Computed values

crystal; space group; case; method; calculated minimum direct energy gap [eV]
Tl2Pd3Se4(110) surface; Fmmm; d_slab = 10.8 Å; PBEsol; 0.230